| Compound | Symmetry | Case | Functional | Calculated smallest direct gap [eV] |
|---|---|---|---|---|
| CsKZn2As2 | P-3m1 | (11-20) surface, 8.4 Å film | HSE06 | 1.717 |
| CsHg$_2$GaSe$_4$ | - | (001)-oriented film, about 9 Å thick (on the ordered crystal's own axes) | HSE06 | 2.683 |